DFT results

The Mo_Al defect in luzonite Ga0.75Al0.25As (P-43m) (chemically ordered alloy) was studied in r2SCAN (remark: this charge state isn't settled), where its Bader charge of the Mo atom (defect charge 0) equals 0.83 e.